{"compound": "lithium manganese nickel silicide LiMnNiSi", "space_group": "F-43m", "method": "r2SCAN meta-GGA", "largest atomic moment [μB]": 3.64, "magnetisation [T]": 1.00, "size of the spin polarisation at Fermi level [%]": 100, "lead of parallel spins over the best other order [meV per magnetic atom]": 245}
{"compound": "Eu2Pt2Cd", "space_group": "Immm", "method": "r2SCAN meta-GGA", "largest atomic moment [μB]": 6.80, "magnetisation [T]": 1.41, "size of the spin polarisation at Fermi level [%]": 47, "lead of parallel spins over the best other order [meV per magnetic atom]": 19}
{"compound": "Cs2PtCr2S4", "space_group": "Fmmm", "method": "DFT (PBE)", "largest atomic moment [μB]": 3.00, "magnetisation [T]": 0.00, "lead of parallel spins over the best other order [meV per magnetic atom]": -168}
{"compound": "Eu3Lu3O2N4", "space_group": "P4/mmm", "method": "r2SCAN meta-GGA", "remark": "the magnetic order is undecided", "largest atomic moment [μB]": 6.46, "magnetisation [T]": 0.00, "size of the spin polarisation at Fermi level [%]": 0.0, "lead of parallel spins over the best other order [meV per magnetic atom]": -1}
{"compound": "cesium vanadium oxide CsV2O5", "space_group": "P21/m", "method": "r2SCAN meta-GGA", "largest atomic moment [μB]": 0.42, "magnetisation [T]": 0.08, "lead of parallel spins over the best other order [meV per magnetic atom]": 4}
{"compound": "manganese iron rhodium silicide Mn2FeRh3Si2", "space_group": "R3m", "method": "r2SCAN meta-GGA", "largest atomic moment [μB]": 3.59, "magnetisation [T]": 1.06, "size of the spin polarisation at Fermi level [%]": 64, "lead of parallel spins over the best other order [meV per magnetic atom]": 64}
{"compound": "rubidium iron titanium oxide RbFeTi3O8", "space_group": "Cm", "method": "r2SCAN meta-GGA", "largest atomic moment [μB]": 3.74, "magnetisation [T]": 0.00, "lead of parallel spins over the best other order [meV per magnetic atom]": -126.3}
{"compound": "Y-Tl compound YTl", "space_group": "P4/mmm", "method": "r2SCAN meta-GGA", "largest atomic moment [μB]": 0.21, "magnetisation [T]": 0.00, "size of the spin polarisation at Fermi level [%]": 0.0, "lead of parallel spins over the best other order [meV per magnetic atom]": -5}